- substitutional C on an O site with added H near the amorphous HfO2/amorphous In2O3 interface, 2.3 Å into the amorphous In2O3 from interface 1: DFT (r2SCAN) (remark: one site in one model; the passivant doesn't stay bonded at the defect; its depth differs with its charge; this method missed its lab check) O–H separation at charge state +7 0.989 Å, oxygen–hydrogen harmonic stretching wavenumber, charge state +7 3228 cm-1, O-H stretch wavenumber with anharmonic correction, charge +7 2892 cm-1, harmonic O–deuterium stretch wavenumber, q = +7 2350 cm-1, anharmonic O-deuterium stretching vibrational frequency in the +7 charge state 2175 cm-1
- O vacancy with extra H and F, near the a-SiO2/a-InGaZnO4 interface, 3.3 Å into the amorphous InGaZnO4 from interface 1: DFT (r2SCAN) (remark: one site in one model; this method missed its lab check) O–H separation at charge state +2 0.972 Å, oxygen–hydrogen harmonic stretching wavenumber, charge state +2 3590 cm-1, O-H stretch wavenumber with anharmonic correction, charge +2 3362 cm-1, harmonic O–deuterium stretch wavenumber, q = +2 2614 cm-1, anharmonic O-deuterium stretching vibrational frequency in the +2 charge state 2493 cm-1
- regular Si-Si bond with added OH near the interface of Si4O5N2 on Si(001), 1.0 Å into the Si from interface 1: DFT (r2SCAN) (remark: one site in one model; this method missed its lab check) O–H separation at charge state +1 1.007 Å, oxygen–hydrogen harmonic stretching wavenumber, charge state +1 2930 cm-1, O-H stretch wavenumber with anharmonic correction, charge +1 2484 cm-1, harmonic O–deuterium stretch wavenumber, q = +1 2133 cm-1, anharmonic O-deuterium stretching vibrational frequency in the +1 charge state 1906 cm-1
- C on O's site with added H near the interface of amorphous Al2O3 on amorphous InGaZnO4, 6.9 Å into the amorphous InGaZnO4 from interface 1: DFT (r2SCAN) (remark: one site in one model; the passivant doesn't stay bonded at the defect; its depth differs with its charge; this method missed its lab check) O–H separation at charge state +7 0.989 Å, oxygen–hydrogen harmonic stretching wavenumber, charge state +7 3215 cm-1, O-H stretch wavenumber with anharmonic correction, charge +7 2854 cm-1, harmonic O–deuterium stretch wavenumber, q = +7 2340 cm-1, anharmonic O-deuterium stretching vibrational frequency in the +7 charge state 2153 cm-1
- substitutional C on an O site with added H near the amorphous HfO2/amorphous InGa3Zn2O8 interface, 6.8 Å into the amorphous InGa3Zn2O8 from interface 2: DFT (r2SCAN) (remark: one site in one model; the passivant doesn't stay bonded at the defect; this method missed its lab check) O–H separation at charge state +7 0.971 Å, oxygen–hydrogen harmonic stretching wavenumber, charge state +7 3664 cm-1, O-H stretch wavenumber with anharmonic correction, charge +7 3481 cm-1, harmonic O–deuterium stretch wavenumber, q = +7 2667 cm-1, anharmonic O-deuterium stretching vibrational frequency in the +7 charge state 2570 cm-1